Computed values

Formula	Space group	System	expt.	Theory	Remark	Magnetic moment [μB per atom]
K₂OsCl₄Br₂	Imm2, orthorhombic	at 2 GPa	-	revTPSS	-	0.22
RuCoB	Fmmm, orthorhombic	on the lattice of FeCoB	-	DFT (LDA)	-	0.27
TiIrBr6	C2/c	-	-	PBE+rVV10L	-	0.12
VSn₂S₅Se	P3m1, trigonal	-2.4% uniaxial strain along [1-100]	-	rev-vdW-DF2	-	0.11
NbMn	Cmmm	-	-	rSCAN	-	1.12
Eu₆Zn₂₃Sb	Fm-3m, cubic	-	-	PBE+U	-	0.00
RbVCl₃	P6₃/mmc, hexagonal	+2.25% biaxial strain in the (0001) plane, other dimensions held	-	DFT (PBE)	-	0.60
bismuth chromite (BiCrO₃)	P4mm, tetragonal	at 6 GPa	BiCrO3 (C2/c) at ambient pressure: saturation moment per atom 0.01 μB (in a saturating field, approximate weak net moment of antiferromagnet, below 120 K)	DFT (PBEsol)	-	0.59
γ′-Fe4C	Pm-3m	+1.6% uniaxial strain along [110]	-	AM05	-	1.61
Mn₂BiCl	P4mm, tetragonal	-	-	vdW-DF-cx	-	0.00
CdCrGeO5	C2/c	-	-	DFT (r2SCAN)	-	0.25
CoMn₃Te₄	C2/m, monoclinic	-	-	DFT (r2SCAN)	-	0.34
MnFePtCo	Pmmm, orthorhombic	-0.5% biaxial strain in the (100) plane	-	DFT (PBE)	-	0.00
Ti₃VO₈	Cm, monoclinic	+1% biaxial strain in the (001) plane	-	DFT (LDA)	-	0.08
cubic lanthanum iron oxide	-	at 4 GPa	LaFeO3 (orthorhombic perovskite, Pnma) at ambient pressure: saturation moment per atom 0.0088 μB (single crystal, in a saturating field, weak ferromagnetic moment of canted antiferromagnet, bulk)	DFT (PBE)	doubtful	0.53
BeCo₃O₄	P3m1, trigonal	on the lattice of BeMg3O4	-	DFT (PBEsol)	-	1.08